Simulation summary

According to RPBE//rev-vdW-DF2, H2* → 2 H* on Si-terminated IrSi(011) (b < a < c setting) (remark: the saddle is mainly another motion than the bond's breaking) has an ETS − EIS, with the adsorbed reactant as initial state of 0.53 eV and an Ea,app (from the gas-phase reactant) of 0.55 eV.